Relaxed structures from a DFT study of a Si vacancy near the interface of Si2N2O on Si(001)

They can include metastable forms and reference structures, such as a clean host or a free molecule. Learned potentials proposed many of the starting structures, and made any amorphous part.

A periodic cell (H8N50O25Si160), relaxed in HSE06:
243
Lattice="11.5491 0 0 0 11.5491 0 -0.0578 0.2343 28.0609" pbc="T T T"
O 5.869 3.132 0.137
O 7.335 7.586 0.077
N 11.267 0.201 0.192
Si 6.701 11.016 0.409
N 1.831 4.615 0.681
Si 9.48 3.948 0.821
Si 5.874 7.618 0.837
Si 1.333 0.164 0.903
Si 1.282 7.76 0.854
Si 9.679 0.103 0.99
Si 10.418 7.842 0.986
Si 2.819 3.199 1.104
Si 5.058 3.589 1.494
Si 1.781 5.808 1.998
Si 1.847 9.706 2.011
Si 9.616 5.916 2.12
Si 5.708 5.743 2.244
Si 5.951 9.603 2.171
Si 9.365 2.068 2.258
Si 9.747 9.697 2.274
Si 1.936 1.627 2.634
Si 3.842 9.844 3.306
Si 5.135 2.213 3.43
Si 3.729 5.913 3.448
Si 11.522 5.749 3.522
Si 7.705 5.872 3.527
Si 11.382 2.034 3.558
Si 7.81 9.669 3.614
Si 0.099 9.756 3.624
Si 7.518 2.015 3.76
Si 3.833 0.388 4.436
Si 4.048 3.961 4.776
Si 3.844 7.893 4.768
Si -0.003 0.141 4.945
Si 0.019 3.901 4.94
Si 0.032 7.745 4.865
Si 7.724 0.047 5.002
Si 7.79 3.995 4.977
Si 7.717 7.752 4.95
Si 5.668 0.104 6.137
Si 2.043 0.189 6.1
Si 2.059 3.874 6.126
Si 1.97 7.818 6.208
Si 5.742 7.821 6.232
Si 9.656 0.06 6.326
Si 5.841 4.046 6.284
Si 9.691 3.957 6.329
Si 9.671 7.764 6.282
Si 5.793 2.034 7.539
Si 2.019 5.821 7.504
Si 1.988 9.791 7.518
Si 1.99 2.026 7.571
Si 9.64 2.013 7.647
Si 5.751 9.775 7.573
Si 5.795 5.921 7.656
Si 9.671 5.861 7.676
Si 9.651 9.693 7.663
Si 0.053 2.024 8.945
Si 3.894 2.051 8.944
Si 0.107 5.821 8.931
Si 0.079 9.738 8.946
Si 7.686 2.031 8.959
Si 3.855 5.842 8.979
Si 7.723 5.872 9.012
Si 3.858 9.746 8.965
Si 7.678 9.74 8.968
Si 0.041 0.119 10.319
Si 7.69 0.132 10.345
Si 3.87 0.152 10.32
Si 0.088 7.76 10.257
Si 3.847 7.786 10.286
Si 7.696 7.808 10.322
Si 0.05 3.92 10.354
Si 3.85 3.924 10.379
Si 7.696 3.921 10.374
Si 9.679 7.763 11.579
Si 5.761 0.141 11.727
Si 9.651 0.12 11.669
Si 1.955 0.181 11.695
Si 9.654 3.91 11.717
Si 5.753 7.747 11.657
Si 1.96 7.783 11.673
Si 1.932 3.914 11.789
Si 5.766 3.899 11.757
Si 9.665 9.676 12.911
Si 1.937 9.761 12.936
Si 9.612 5.884 13.009
Si 5.719 9.691 12.95
Si 9.684 1.993 13.135
Si 5.769 5.839 13.075
Si 1.949 5.889 13.088
Si 1.917 2.009 13.236
Si 5.745 2.02 13.218
Si 7.695 9.549 14.163
Si 3.801 9.704 14.322
Si 0.028 9.84 14.263
Si 7.703 5.792 14.424
Si 11.517 6.004 14.364
Si 7.756 1.948 14.492
Si 3.876 5.815 14.483
Si -0.013 2.045 14.664
Si 3.813 1.988 14.683
Si 7.67 11.368 15.56
Si 3.784 7.81 15.711
Si 7.608 7.759 15.699
Si -0.012 8.009 15.653
Si 0.011 4.197 15.825
Si 7.821 3.902 15.87
Si 3.806 11.441 15.898
Si 11.45 11.499 15.931
Si 3.818 4.01 16.054
Si 9.554 8.231 16.891
Si 5.859 10.68 16.87
Si 1.858 7.868 17.081
Si 5.662 8.161 17.052
Si 9.364 11.117 17.144
Si 5.896 3.668 17.21
Si 9.734 4.432 17.283
Si 1.809 4.641 17.311
Si 1.834 11.102 17.262
O 9.272 0.998 17.986
N 1.699 6.299 18.021
N 1.905 9.445 17.993
N 9.097 9.593 18.038
N 6.066 2.184 18.245
H 10.048 3.361 18.25
Si 9.768 6.588 18.438
O 5.339 7.252 18.429
O 1.518 3.496 18.476
N 1.942 0.656 18.613
N 6.29 4.677 18.622
Si 6.146 0.482 18.703
N 8.261 7.157 19.081
Si 1.735 2.208 19.424
Si 5.495 5.963 19.429
Si 8.833 1.45 19.465
Si 6.62 3.243 19.493
Si 8.301 8.852 19.465
N 11.027 7.038 19.615
N 4.858 11.193 19.591
Si 3.321 0.335 19.71
Si 1.123 6.546 19.673
Si 1.673 9.443 19.7
N 7.48 0.472 19.857
N 8.227 3.007 19.936
H 7.911 6.676 19.904
N 3.368 2.039 19.99
N 4.1 5.119 20.003
O 6.823 9.379 19.966
O 0.104 9.634 20.081
N 2.127 7.893 20.339
O 10.114 1.175 20.418
N 2.547 10.621 20.624
Si 4.108 3.409 20.673
Si 10.843 8.369 20.714
O 5.7 3.101 20.844
N 1.34 5.311 20.789
Si 5.502 9.997 20.758
N 0.802 2.505 20.935
O 6.241 6.442 20.857
N 9.232 8.793 20.924
Si 2.995 5.468 21.248
N 4.745 8.573 21.485
Si 7.463 0.332 21.568
Si 10.833 2.08 21.558
Si 8.417 3.261 21.645
O 10.024 3.499 21.759
Si 1.33 3.909 21.812
Si 3.081 8.118 21.815
N 3.052 3.877 21.896
N 5.995 11.141 21.991
H 7.675 4.433 22.086
Si 5.903 7.389 22.166
O 11.473 8.072 22.182
Si 2.407 10.769 22.296
N 8.67 10.961 22.318
N 8.019 1.765 22.45
N 3.076 6.57 22.523
Si 8.671 9.273 22.464
N 7.225 8.341 22.799
O 1.064 11.444 22.828
O 3.592 11.671 22.847
N 2.525 9.234 22.971
N 10.726 1.425 23.171
Si 5.13 0.308 23.258
Si 9.128 0.718 23.348
H 5.955 2.575 23.328
N 5.123 2.021 23.448
N 0.776 4.295 23.46
N 5.365 6.315 23.558
Si 11.039 8.01 23.74
H 6.955 8.531 23.763
Si 0.764 1.093 23.875
N 9.734 9.136 23.886
N 2.126 2.146 23.989
Si 3.738 5.946 24.014
N 10.408 6.459 23.991
O 7.79 5.672 24.102
Si 3.795 2.585 24.335
N 3.437 4.297 24.492
Si 11.279 5.098 24.476
Si 2.126 9.323 24.623
Si 1.823 3.694 24.734
Si 6.388 5.916 24.844
N 0.836 8.146 24.808
N 5.467 11.347 24.85
Si 9.138 5.847 24.919
H 1.633 10.63 24.949
N 8.563 11.605 24.866
N 9.892 4.318 25.128
H 5.208 10.416 25.149
Si 9.236 10.065 25.241
O 0.491 0.731 25.429
N 3.186 6.787 25.421
O 6.427 7.278 25.741
O 3.425 9.308 25.685
O 6.17 4.654 25.862
N 0.678 5.508 25.913
Si 1.494 6.973 25.873
N 4.022 1.99 25.994
Si 5.402 1.003 26.062
N 6.854 1.981 26.133
O 8.097 9.252 26.081
Si 8.256 1.011 26.29
O 8.867 6.702 26.273
O 10.422 10.492 26.262
N 9.77 1.761 26.408
N 1.55 3.217 26.401
Si 10.952 0.48 26.566
Si 9.757 3.45 26.571
Si 7.706 7.782 26.591
Si 3.505 7.981 26.636
Si 6.779 3.536 26.923
Si 2.742 2.181 27.152
N 1.935 7.753 27.341
Si 0.816 4.454 27.354
N 8.347 3.92 27.467
O 5.455 11.675 27.488
O 2.239 0.691 27.645
O 4.666 8.035 27.74
H 9.898 8.238 27.658
N 10.798 4.019 27.812
N 8.167 11.715 27.895

A periodic cell (H8N50O25Si160, charge -1, net moment 1 μB), relaxed in HSE06:
243
Lattice="11.5491 0 0 0 11.5491 0 -0.0578 0.2343 28.0609" pbc="T T T"
O 7.338 7.54 0.085
N 11.3 0.128 0.157
Si 6.626 11.551 0.695
Si 9.559 3.912 0.822
N 1.926 4.46 0.791
Si 1.312 0.095 0.901
Si 1.289 7.702 0.86
Si 5.892 7.67 0.879
Si 9.709 0.095 0.989
Si 10.42 7.821 1
Si 3.127 3.154 1.159
Si 5.383 3.683 1.263
Si 1.8 5.742 2.031
Si 9.611 5.887 2.12
Si 1.859 9.656 2.084
Si 5.962 9.694 2.078
Si 5.957 1.646 2.27
Si 9.804 2.051 2.288
Si 5.707 5.779 2.266
Si 9.735 9.682 2.278
Si 2.81 2.128 3.331
Si 3.886 9.781 3.318
Si 11.506 5.698 3.537
Si 3.705 5.874 3.478
Si 7.693 5.869 3.529
Si 0.313 1.987 3.591
Si 7.849 1.972 3.57
Si 7.762 9.637 3.581
Si 0.072 9.704 3.645
Si 3.702 0.228 4.599
Si 3.654 3.904 4.777
Si 3.782 7.856 4.777
Si 7.726 0.059 4.903
Si 7.668 3.914 4.868
Si -0.01 7.696 4.881
Si 7.688 7.743 4.947
Si 0.013 0.091 4.965
Si 11.49 3.858 4.975
Si 5.659 0.16 6.061
Si 5.652 3.907 6.112
Si 1.959 0.073 6.24
Si 1.914 7.787 6.239
Si 5.69 7.782 6.204
Si 9.548 3.905 6.28
Si 1.869 3.959 6.289
Si 9.622 7.736 6.287
Si 9.613 11.598 6.292
Si 5.712 2.022 7.529
Si 5.685 5.814 7.537
Si 5.68 9.774 7.497
Si 1.906 2.006 7.601
Si 9.578 1.987 7.633
Si 9.588 5.811 7.648
Si 1.905 5.864 7.623
Si 1.901 9.711 7.611
Si 9.608 9.681 7.644
Si 7.622 2.008 8.94
Si 7.613 5.816 8.942
Si 7.609 9.739 8.918
Si 3.824 2.032 8.95
Si 11.524 2.005 8.965
Si -0.017 5.818 8.98
Si 3.814 5.82 8.979
Si -0.011 9.701 8.995
Si 3.826 9.726 8.966
Si 3.822 0.133 10.323
Si 7.628 0.112 10.33
Si 11.524 0.102 10.337
Si -0.012 7.74 10.307
Si 3.826 7.766 10.286
Si 7.61 7.777 10.256
Si -0.017 3.902 10.373
Si 3.801 3.908 10.383
Si 7.635 3.9 10.357
Si 9.573 7.749 11.581
Si 5.714 0.129 11.729
Si 9.585 0.107 11.674
Si 1.905 0.168 11.696
Si 9.588 3.898 11.721
Si 5.717 7.736 11.662
Si 1.915 7.766 11.66
Si 1.883 3.903 11.791
Si 5.719 3.885 11.757
Si 1.899 9.746 12.929
Si 9.602 9.665 12.914
Si 9.554 5.874 13.013
Si 5.686 9.681 12.957
Si 9.634 1.983 13.138
Si 5.736 5.827 13.077
Si 1.914 5.881 13.088
Si 1.88 1.999 13.237
Si 5.708 2.01 13.221
Si 7.654 9.555 14.185
Si 3.765 9.699 14.321
Si -0.013 9.828 14.252
Si 7.662 5.789 14.437
Si 11.478 6.004 14.357
Si 7.719 1.946 14.501
Si 3.843 5.809 14.486
Si 3.78 1.984 14.686
Si 11.5 2.04 14.661
Si 7.646 11.375 15.579
Si 3.764 7.808 15.711
Si 7.59 7.759 15.71
Si -0.03 8.006 15.653
Si -0.011 4.199 15.822
Si 7.802 3.902 15.875
Si 3.787 11.439 15.9
Si 11.433 11.492 15.926
Si 3.8 4.005 16.062
Si 9.544 8.232 16.896
Si 5.839 10.689 16.887
Si 5.645 8.172 17.048
Si 1.843 7.869 17.086
Si 5.888 3.666 17.218
Si 9.356 11.125 17.15
Si 9.72 4.438 17.286
Si 1.79 4.644 17.316
Si 1.822 11.106 17.268
O 9.284 1.002 18.001
N 1.687 6.301 18.029
N 1.9 9.447 17.995
N 9.096 9.598 18.037
H 10.036 3.364 18.247
N 6.08 2.19 18.252
Si 9.772 6.595 18.45
O 5.324 7.253 18.415
O 1.495 3.498 18.475
N 1.94 0.663 18.616
N 6.296 4.683 18.617
Si 6.155 0.492 18.722
N 8.267 7.169 19.085
Si 1.732 2.217 19.432
Si 5.497 5.97 19.419
Si 8.848 1.46 19.482
Si 6.635 3.254 19.496
Si 8.304 8.863 19.47
N 11.03 7.038 19.632
N 4.861 11.214 19.604
Si 3.32 0.346 19.718
Si 1.127 6.545 19.692
Si 1.675 9.449 19.706
N 7.495 0.483 19.872
H 7.907 6.688 19.903
O 6.823 9.397 19.945
N 3.371 2.055 19.981
N 8.24 3.018 19.95
N 4.111 5.127 20.006
O 0.103 9.642 20.066
N 2.125 7.9 20.348
O 10.13 1.19 20.433
N 2.543 10.63 20.628
Si 4.123 3.414 20.68
Si 10.851 8.382 20.72
O 5.714 3.109 20.841
N 1.356 5.308 20.802
O 6.264 6.474 20.821
Si 5.516 10.021 20.764
N 0.817 2.507 20.949
N 9.24 8.808 20.926
Si 3.011 5.473 21.259
N 4.742 8.594 21.457
Si 7.487 0.345 21.591
Si 10.846 2.089 21.584
Si 8.427 3.268 21.666
O 10.035 3.509 21.772
Si 1.361 3.9 21.837
Si 3.089 8.129 21.822
N 3.08 3.885 21.908
N 6.016 11.158 21.995
H 7.684 4.44 22.105
Si 5.917 7.433 22.118
O 11.497 8.111 22.185
Si 2.427 10.784 22.307
N 8.701 10.983 22.341
N 8.039 1.776 22.473
N 3.094 6.58 22.529
Si 8.693 9.296 22.471
N 7.197 8.439 22.749
O 1.094 11.475 22.839
O 3.617 11.702 22.814
N 2.561 9.251 22.988
N 10.748 1.441 23.198
Si 5.149 0.334 23.264
Si 9.144 0.733 23.395
N 5.132 2.046 23.438
H 5.994 2.568 23.472
N 0.816 4.274 23.466
N 5.411 6.35 23.477
H 6.874 8.688 23.682
Si 11.092 8.044 23.754
Si 0.803 1.125 23.894
O 7.953 5.989 23.916
N 9.749 9.13 23.892
N 2.151 2.186 24.023
Si 3.802 5.956 24.009
N 10.531 6.484 24.033
Si 3.817 2.589 24.365
N 3.495 4.316 24.52
Si 11.324 5.077 24.469
Si 6.533 5.976 24.67
Si 2.171 9.332 24.651
Si 1.866 3.757 24.819
N 0.888 8.148 24.827
N 5.503 11.365 24.839
Si 9.205 5.916 24.894
H 1.666 10.64 24.94
N 8.578 11.613 24.907
N 9.9 4.354 25.109
H 5.382 10.409 25.136
Si 9.229 10.058 25.254
O 0.55 0.713 25.438
O 6.533 4.548 25.422
N 3.254 6.815 25.401
O 6.44 7.208 25.737
O 3.431 9.323 25.742
Si 1.563 6.934 25.849
N 0.856 5.386 25.859
N 4.066 1.961 26.005
Si 5.454 0.979 26.103
O 8.097 9.221 26.072
N 6.891 1.984 26.167
O 10.451 10.467 26.238
O 8.883 6.69 26.28
Si 8.295 1.015 26.382
N 9.837 1.768 26.374
Si 10.976 0.458 26.537
N 1.656 3.153 26.476
Si 9.819 3.458 26.552
Si 7.699 7.757 26.602
Si 6.886 3.621 26.741
Si 3.541 7.973 26.659
Si 2.841 2.121 27.209
Si 0.929 4.375 27.418
N 1.965 7.674 27.352
N 8.415 3.884 27.47
O 5.506 11.684 27.495
O 2.295 0.653 27.725
O 5.707 4.047 27.726
H 9.919 8.213 27.665
N 10.866 4.063 27.777
O 4.687 8.016 27.759
N 8.204 0.271 27.977

A periodic cell (H8N50O25Si160, charge -2), relaxed in HSE06:
243
Lattice="11.5491 0 0 0 11.5491 0 -0.0578 0.2343 28.0609" pbc="T T T"
O 7.327 7.465 0.083
N 11.308 0.192 0.21
N 1.886 4.525 0.735
Si 6.569 11.499 0.743
Si 9.529 3.938 0.835
Si 1.378 0.096 0.915
Si 5.879 7.578 0.88
Si 1.288 7.694 0.877
Si 9.692 0.106 1.009
Si 10.422 7.818 1.008
Si 2.961 3.15 1.141
Si 5.216 3.547 1.448
Si 1.811 5.748 2.038
Si 1.885 9.638 2.034
Si 9.603 5.899 2.141
Si 5.952 9.601 2.073
Si 9.616 2.061 2.287
Si 5.672 5.707 2.292
Si 9.743 9.685 2.281
Si 5.764 1.483 2.481
Si 2.108 1.566 2.652
Si 3.896 9.805 3.311
Si 11.515 5.719 3.534
Si 3.708 5.803 3.542
Si 7.677 5.852 3.538
Si 0.021 2.012 3.63
Si 7.729 1.958 3.645
Si 7.766 9.631 3.578
Si 0.1 9.727 3.621
Si 3.868 0.51 4.19
Si 3.828 3.728 4.714
Si 3.798 7.857 4.756
Si 7.676 3.93 4.922
Si 0.015 7.725 4.873
Si 7.69 7.739 4.948
Si 0.026 0.091 4.988
Si 0.001 3.903 4.994
Si 7.746 11.576 4.952
Si 5.639 0.185 6.012
Si 2.102 0.175 6.068
Si 2.008 3.941 6.209
Si 5.675 3.991 6.175
Si 1.945 7.815 6.228
Si 5.695 7.806 6.209
Si 9.594 3.917 6.286
Si 9.639 7.744 6.277
Si 9.642 11.587 6.318
Si 5.742 2.042 7.509
Si 1.946 9.807 7.51
Si 5.688 9.817 7.476
Si 1.937 2.014 7.554
Si 9.601 1.995 7.638
Si 1.947 5.854 7.567
Si 5.732 5.868 7.586
Si 9.615 5.826 7.651
Si 9.621 9.676 7.658
Si 0.016 2.019 8.942
Si 3.845 2.045 8.925
Si 7.637 2.024 8.935
Si 0.044 9.731 8.946
Si 3.829 9.755 8.934
Si 7.613 9.754 8.914
Si 0.032 5.827 8.952
Si 3.826 5.845 8.973
Si 7.654 5.853 8.97
Si -0.002 0.116 10.316
Si 7.646 0.128 10.325
Si 3.836 0.152 10.306
Si 0.027 7.764 10.269
Si 3.828 7.796 10.269
Si 7.638 7.809 10.273
Si 0.006 3.915 10.356
Si 3.816 3.92 10.366
Si 7.656 3.916 10.356
Si 5.723 7.754 11.65
Si 9.614 7.776 11.568
Si 5.725 0.142 11.719
Si 9.607 0.12 11.661
Si 1.921 0.181 11.686
Si 5.731 3.899 11.748
Si 9.61 3.912 11.713
Si 1.929 7.785 11.655
Si 1.899 3.916 11.781
Si 9.623 9.682 12.911
Si 1.908 9.762 12.929
Si 9.572 5.893 13
Si 5.693 9.695 12.951
Si 9.648 1.995 13.13
Si 5.741 5.842 13.067
Si 1.923 5.894 13.08
Si 1.889 2.011 13.23
Si 5.717 2.022 13.213
Si 7.664 9.564 14.175
Si 3.772 9.709 14.32
Si -0.002 9.843 14.257
Si 7.672 5.803 14.422
Si 11.487 6.015 14.355
Si 7.728 1.954 14.493
Si 3.85 5.82 14.481
Si 3.787 1.992 14.681
Si 11.508 2.05 14.658
Si 7.648 11.382 15.575
Si 3.763 7.816 15.711
Si 7.59 7.768 15.704
Si -0.032 8.016 15.654
Si -0.009 4.208 15.821
Si 7.801 3.913 15.867
Si 3.787 11.447 15.901
Si 11.432 11.504 15.931
Si 3.8 4.014 16.059
Si 9.538 8.241 16.9
Si 5.84 10.693 16.885
Si 5.644 8.173 17.05
Si 1.839 7.875 17.087
Si 5.886 3.671 17.216
Si 9.351 11.129 17.153
Si 9.716 4.448 17.282
Si 1.789 4.647 17.316
Si 1.819 11.11 17.27
O 9.268 1.004 18.008
N 1.679 6.307 18.031
N 1.893 9.452 18.001
N 9.086 9.605 18.047
H 10.024 3.374 18.249
N 6.07 2.19 18.254
O 5.323 7.254 18.42
O 1.496 3.498 18.477
Si 9.761 6.603 18.452
N 1.929 0.661 18.624
N 6.29 4.684 18.622
Si 6.143 0.49 18.725
N 8.258 7.175 19.095
Si 1.722 2.217 19.435
Si 5.488 5.97 19.425
Si 8.831 1.454 19.49
Si 6.623 3.254 19.499
Si 8.295 8.869 19.482
N 11.017 7.049 19.636
N 4.849 11.21 19.609
Si 3.308 0.344 19.726
Si 1.113 6.553 19.69
Si 1.664 9.453 19.711
N 7.477 0.479 19.883
H 7.9 6.693 19.913
N 3.36 2.05 19.989
N 8.226 3.013 19.956
N 4.097 5.125 20.004
O 6.812 9.393 19.964
O 0.093 9.646 20.078
O 10.111 1.179 20.442
N 2.114 7.903 20.351
N 2.534 10.629 20.638
Si 4.108 3.413 20.682
Si 10.836 8.388 20.731
O 5.699 3.112 20.842
N 1.336 5.311 20.795
O 6.245 6.465 20.836
Si 5.5 10.016 20.774
N 0.795 2.508 20.945
N 9.226 8.818 20.941
Si 2.991 5.473 21.251
N 4.734 8.587 21.471
Si 7.466 0.342 21.603
Si 10.828 2.082 21.589
Si 8.409 3.263 21.67
O 10.017 3.502 21.776
Si 1.334 3.905 21.83
Si 3.076 8.127 21.827
N 3.054 3.885 21.898
N 5.996 11.15 22.007
H 7.666 4.438 22.098
Si 5.902 7.417 22.143
O 11.474 8.114 22.198
Si 2.407 10.777 22.318
N 8.675 10.979 22.359
N 8.018 1.774 22.482
N 3.076 6.575 22.523
Si 8.675 9.293 22.493
N 7.203 8.392 22.781
O 1.068 11.46 22.843
O 3.598 11.687 22.837
N 2.54 9.242 22.993
N 10.725 1.433 23.2
Si 5.131 0.327 23.279
Si 9.12 0.731 23.413
N 5.106 2.043 23.417
H 5.974 2.556 23.467
N 0.783 4.283 23.459
N 5.38 6.337 23.505
H 6.923 8.571 23.744
Si 11.057 8.036 23.766
Si 0.774 1.109 23.901
N 9.729 9.138 23.918
N 2.125 2.171 23.999
O 7.875 5.842 23.972
Si 3.764 5.95 24.011
N 10.47 6.473 24.01
Si 3.794 2.585 24.351
N 3.454 4.308 24.497
Si 11.295 5.085 24.475
Si 6.467 5.97 24.74
Si 2.152 9.326 24.659
Si 1.833 3.73 24.783
N 0.856 8.152 24.831
Si 9.166 5.881 24.897
N 5.488 11.378 24.859
N 8.56 11.616 24.927
H 1.66 10.64 24.95
N 9.886 4.336 25.118
H 5.375 10.421 25.158
Si 9.23 10.074 25.29
O 0.514 0.717 25.444
N 3.216 6.805 25.4
O 6.353 4.63 25.634
O 6.447 7.292 25.693
O 3.422 9.307 25.739
N 0.778 5.432 25.872
Si 1.527 6.947 25.864
N 4.039 1.982 25.985
Si 5.428 1.003 26.119
O 8.113 9.241 26.131
N 6.874 2.001 26.15
O 8.866 6.69 26.263
O 10.441 10.491 26.284
Si 8.264 1.018 26.407
N 9.807 1.766 26.408
N 1.593 3.175 26.434
Si 10.976 0.482 26.592
Si 9.784 3.455 26.572
Si 7.701 7.767 26.61
Si 3.521 7.959 26.664
Si 6.829 3.597 26.839
Si 2.791 2.143 27.178
Si 0.88 4.407 27.391
N 1.947 7.685 27.354
N 8.381 3.906 27.483
O 5.463 11.733 27.524
O 2.277 0.651 27.653
O 4.683 7.96 27.747
H 9.915 8.19 27.672
N 10.832 4.058 27.792
O 5.706 3.763 27.95
N 8.151 0.297 28.014

A periodic cell (H8N50O25Si160, charge +2), relaxed in HSE06:
243
Lattice="11.5491 0 0 0 11.5491 0 -0.0578 0.2343 28.0609" pbc="T T T"
N 11.293 0.214 0.149
O 7.349 7.539 0.091
O 6.024 2.951 0.208
N 3.447 3.346 0.369
Si 6.706 10.995 0.368
Si 9.445 3.936 0.758
Si 5.87 7.574 0.818
Si 9.682 0.079 0.946
Si 1.344 0.312 0.867
Si 1.348 7.797 0.893
Si 10.472 7.825 0.996
Si 2.054 4.143 1.08
Si 4.906 3.437 1.278
Si 1.893 9.84 2.034
Si 1.038 2.282 2.101
Si 9.631 5.898 2.096
Si 5.969 9.58 2.137
Si 9.199 2.06 2.208
Si 5.63 5.653 2.161
Si 9.76 9.693 2.251
Si 1.946 6.052 2.39
Si 3.905 9.877 3.336
Si 4.863 2.264 3.418
Si 7.664 5.845 3.463
Si 11.485 5.829 3.595
Si 7.813 9.665 3.589
Si 0.098 9.793 3.606
Si 7.333 2.045 3.716
Si 3.897 6.033 3.662
Si 11.064 2.109 3.757
Si 3.999 0.293 4.658
Si 7.712 0.075 4.944
Si 4.007 4.006 4.865
Si 7.704 7.743 4.919
Si 0.01 7.818 4.913
Si 3.914 8.005 4.883
Si -0.003 0.141 4.965
Si 7.733 4.005 4.953
Si 11.504 4.008 5.038
Si 2.045 0.235 6.132
Si 2.016 3.918 6.188
Si 1.97 7.858 6.231
Si 5.773 0.13 6.255
Si 9.627 0.111 6.327
Si 5.832 4.067 6.332
Si 9.633 7.805 6.295
Si 5.796 7.879 6.3
Si 9.604 4.003 6.376
Si 1.994 5.87 7.543
Si 1.971 9.822 7.541
Si 1.979 2.061 7.611
Si 5.801 2.082 7.607
Si 9.62 2.047 7.671
Si 9.627 5.913 7.706
Si 5.785 5.953 7.689
Si 9.614 9.738 7.67
Si 5.775 9.793 7.661
Si 0.075 5.849 8.95
Si 0.035 2.046 8.97
Si 3.883 2.074 8.981
Si 7.692 2.057 9.014
Si 3.841 5.869 9.003
Si 0.052 9.771 8.952
Si 3.841 9.776 8.995
Si 7.69 9.787 9.037
Si 7.7 5.908 9.055
Si 0.026 0.14 10.339
Si 0.067 7.789 10.267
Si 3.833 7.81 10.309
Si 3.862 0.174 10.351
Si 7.69 0.167 10.403
Si 0.037 3.946 10.372
Si 3.842 3.951 10.404
Si 7.692 3.953 10.41
Si 7.684 7.839 10.362
Si 9.671 7.781 11.603
Si 9.653 0.14 11.708
Si 1.943 0.198 11.713
Si 9.651 3.927 11.743
Si 1.942 7.8 11.684
Si 5.737 7.771 11.682
Si 5.751 0.163 11.759
Si 1.922 3.93 11.805
Si 5.757 3.917 11.78
Si 9.661 9.689 12.933
Si 1.929 9.775 12.946
Si 9.608 5.899 13.027
Si 5.71 9.709 12.972
Si 1.942 5.904 13.099
Si 5.764 5.856 13.09
Si 5.738 2.038 13.242
Si 9.685 2.011 13.161
Si 1.91 2.023 13.25
Si 7.689 9.557 14.177
Si 3.793 9.712 14.333
Si 0.025 9.846 14.274
Si 7.698 5.801 14.435
Si 11.514 6.01 14.375
Si 7.753 1.956 14.507
Si 3.871 5.822 14.491
Si 3.807 1.996 14.696
Si -0.013 2.051 14.68
Si 7.669 11.375 15.571
Si 3.786 7.814 15.715
Si 7.607 7.765 15.708
Si -0.01 8.011 15.656
Si 0.012 4.199 15.829
Si 7.823 3.909 15.876
Si 3.802 11.446 15.904
Si 11.448 11.502 15.937
Si 3.821 4.014 16.06
Si 9.558 8.229 16.891
Si 5.854 10.68 16.871
Si 1.86 7.862 17.075
Si 5.662 8.164 17.057
Si 9.367 11.114 17.149
Si 5.902 3.667 17.215
Si 9.736 4.427 17.285
Si 1.812 4.636 17.307
Si 1.832 11.091 17.257
O 9.284 0.999 17.984
N 1.703 6.293 18.011
N 1.903 9.435 17.984
N 9.103 9.588 18.039
N 6.077 2.183 18.246
H 10.049 3.354 18.249
Si 9.769 6.577 18.431
O 5.343 7.252 18.432
O 1.521 3.484 18.464
N 1.941 0.636 18.61
N 6.304 4.674 18.623
Si 6.149 0.48 18.701
N 8.26 7.143 19.071
Si 1.741 2.191 19.403
Si 5.503 5.958 19.425
Si 8.841 1.443 19.462
Si 6.633 3.24 19.494
Si 8.306 8.836 19.458
N 11.03 7.027 19.606
N 4.864 11.183 19.591
Si 3.325 0.32 19.701
Si 1.125 6.538 19.657
Si 1.67 9.431 19.689
N 7.488 0.463 19.849
N 8.239 2.998 19.942
H 7.917 6.662 19.897
N 3.375 2.026 19.968
N 4.104 5.11 19.985
O 6.83 9.364 19.958
O 0.104 9.623 20.078
N 2.127 7.881 20.329
O 10.115 1.153 20.422
Si 4.114 3.398 20.645
N 2.552 10.6 20.613
Si 10.848 8.353 20.706
Si 5.509 9.979 20.744
O 5.704 3.096 20.841
N 1.342 5.3 20.77
N 0.807 2.48 20.916
O 6.241 6.425 20.864
N 9.234 8.761 20.921
Si 2.998 5.454 21.227
N 4.749 8.56 21.481
Si 7.479 0.309 21.555
Si 10.844 2.056 21.552
Si 8.431 3.243 21.649
O 10.04 3.476 21.771
Si 1.334 3.892 21.764
Si 3.085 8.104 21.798
N 3.053 3.86 21.87
N 6.017 11.11 21.984
H 7.689 4.41 22.102
Si 5.905 7.379 22.164
O 11.487 8.061 22.177
Si 2.416 10.741 22.281
N 8.689 10.935 22.299
N 8.036 1.739 22.448
N 3.075 6.555 22.506
Si 8.671 9.248 22.452
N 7.229 8.32 22.804
O 1.075 11.408 22.828
O 3.603 11.649 22.816
N 2.532 9.21 22.971
Si 5.137 0.274 23.231
N 10.748 1.398 23.174
H 5.992 2.53 23.245
Si 9.146 0.686 23.326
N 5.165 1.986 23.43
N 0.78 4.26 23.43
N 5.359 6.32 23.576
Si 11.032 7.983 23.723
H 6.947 8.531 23.759
Si 0.795 1.068 23.858
N 10.382 6.429 23.94
N 9.73 9.103 23.882
N 2.176 2.109 23.957
Si 3.732 5.942 23.991
O 7.758 5.605 24.141
Si 3.843 2.586 24.285
N 3.455 4.285 24.444
Si 11.262 5.071 24.411
Si 2.109 9.3 24.612
Si 1.856 3.656 24.653
N 0.817 8.13 24.818
N 5.433 11.318 24.838
N 8.562 11.552 24.841
Si 9.13 5.823 24.9
Si 6.359 5.889 24.868
H 1.622 10.605 24.947
N 9.886 4.285 25.082
H 5.147 10.399 25.149
Si 9.244 10.026 25.232
O 0.548 0.739 25.436
N 3.158 6.747 25.424
O 3.385 9.277 25.709
O 6.434 7.247 25.769
O 6.107 4.634 25.911
N 0.596 5.522 25.879
Si 1.465 6.952 25.875
Si 5.42 0.991 26.02
N 4.106 2.064 25.977
N 6.88 1.951 26.079
O 8.128 9.224 26.119
Si 8.259 0.964 26.241
O 10.441 10.481 26.243
N 1.602 3.239 26.341
O 8.893 6.68 26.264
N 9.764 1.725 26.36
Si 10.959 0.47 26.511
Si 9.718 3.408 26.504
Si 7.724 7.749 26.598
Si 3.499 7.937 26.63
Si 6.774 3.486 26.891
Si 2.915 2.439 27.139
Si 0.731 4.414 27.226
N 8.333 3.916 27.408
N 1.944 7.671 27.385
O 5.463 11.675 27.461
H 10.012 8.204 27.647
O 4.669 8.021 27.726
O 2.401 1.03 27.829
N 10.762 3.919 27.771
N 8.178 11.693 27.868
